First-principles data

[DFT (LDA)] C4H6N4O3S2 (P-1, triclinic) (remark: doubtful): hole mass (harmonic mean over directions) = 5.998 m_e
[hybrid DFT (HSE06)] KCdCrBr6 (P312, trigonal), +1% biaxial strain in the (0001) plane: lattice constant a = 6.990 Å, lattice constant c = 7.205 Å, density = 3.720 g/cm³, mean distance to the nearest neighbour = 2.649 Å, shortest distance from Br to its first shell of neighbours = 2.527 Å, longest distance from Br to its first shell of neighbours = 2.795 Å